First-principles data

Crystal & Space group & System & Theory & Remark & Result \\
\hline
D03 W$_3$Ta & - & (110) slab, 9.0 Å film & GGA-PBEsol & - & average nearest-neighbor distance ⟨d$_{NN}$⟩ 2.685 Å; film thickness (nucleus to nucleus) 6.760 Å; minimum distance between any two atoms 2.657 Å \\
orthorhombic Li$_3$Sb (lithium antimonide) & Immm & - & GGA-PBEsol & doubtful & ε$_s$ 20.9 \\